{"compound": "SrPd2Bi", "space_group": "R-3m", "system": "Mg substituting for Bi, 1 in 8", "method": "rev-vdW-DF2", "remark": "doubtful: it includes the strain energy of another functional's geometry", "energy of substitution [eV]": -0.1}
{"compound": "As1 B3 N1 P1", "space_group": "Cm", "method": "DFT-r2SCAN", "unit cell dimension a [Å]": 5.848, "lattice constant b [Å]": 2.945, "cell length c [Å]": 7.670}
{"compound": "Hf3 O1 Zr1", "space_group": "P1", "method": "DFT-HSE06", "mean density of states in a window of roughly ±0.4 eV centred on E_F [states/eV per atom]": 0.421}
{"compound": "HfMnIrRh", "space_group": "F-43m", "method": "DFT (LDA)", "mean density of states in a window of roughly ±0.2 eV centred on E_F [states/eV per atom]": 0.353, "mean Fermi speed [10⁵ m/s]": 3.864, "spin polarization around the Fermi energy [%]": -43.51, "maximum local spin moment [μ_B]": 3.695}